Simulation summary

Calculations on Nb in solid solution in Ni2Al3 (P-3m1) (rich limits set by the pure elements or spontaneous vacancies, ignoring other compounds) with RPBE on r2SCAN geometries (remark: the same calculation in r2SCAN missed its lab check; may not be converged with the cell's size; this route is in doubt) yield a Ni-rich equilibrium activation enthalpy of diffusion via V_Ni, with its most stable site as the zero of energy of 5.67 eV and an Al-rich equilibrium activation enthalpy of diffusion via V_Ni, with its most stable site as the zero of energy of 1.70 eV. Calculations on Cr in solid solution in dinickel silicide (Pnma) (rich limits set by the pure elements or spontaneous vacancies, ignoring other compounds) with RPBE on r2SCAN geometries (remark: the same calculation in r2SCAN missed its lab check) yield a Ni-rich equilibrium activation enthalpy of diffusion via V_Ni, with its most stable site as the zero of energy of 2.87 eV and a Si-rich equilibrium activation enthalpy of diffusion via V_Ni, with its most stable site as the zero of energy of 1.63 eV. With DFT-r2SCAN, we obtain for Ca in solid solution in nickel monoaluminide (Pm-3m) (rich limits set by the pure elements or spontaneous vacancies, ignoring other compounds) (remark: this method missed its lab check; may not be converged with the cell's size; this route is in doubt) a Ni-rich equilibrium activation enthalpy of diffusion via V_Ni, with its most stable site as the zero of energy of 6.31 eV and an Al-rich equilibrium activation enthalpy of diffusion via V_Ni, with its most stable site as the zero of energy of 3.14 eV. Calculations on Bi in solid solution in trinickel silicide (Pm-3m) (rich limits set by the pure elements or spontaneous vacancies, ignoring other compounds) with DFT-r2SCAN (remark: this method missed its lab check; this route is in doubt) yield a Ni-rich equilibrium activation enthalpy of diffusion via V_Ni, with its most stable site as the zero of energy of 4.79 eV and a Si-rich equilibrium activation enthalpy of diffusion via V_Ni, with its most stable site as the zero of energy of 1.89 eV.